* zinc at the Σ9 (114)[1-10] symmetric tilt grain boundary in bcc molybdenum, Γ = 1/0.84 atoms/nm²: r²SCAN (remark: not checked against measurements) surface segregation energy from a substitutional site in bulk Mo, solute left at its as-cleaved site (negative if bound) -1.67 eV
* L21 Cu2ZrAl, relaxed using the r2SCAN functional: r²SCAN with spin–orbit coupling average carrier speed at the Fermi level 7.53 ×10⁵ m/s